| compound | theory | breaking Co-P bond distance at the TS [Å] | imaginary frequency of the transition state (magnitude, rigid slab) [1/cm] | net charge on the adsorbate at the saddle point (Bader partitioning) [e] | ZPE difference between transition state and initial state [eV] |
|---|---|---|---|---|---|
| the reaction CoH(PF3)2* → CoH(PF3)* + PF3* on Si-terminated CoSi2(111) | rev-vdW-DF2 | 2.61 | 67 | -0.64 | -0.01 |